First-principles data

| formula | space group | system | functional | net spin moment of the cell [μB] | largest spin moment on one atom [μB] |
|---|---|---|---|---|---|
| double perovskite strontium aluminum tantalate | No. 225 | Fe_Ta center, 1/4 substitution | PBEsol | 3 | 2.234 |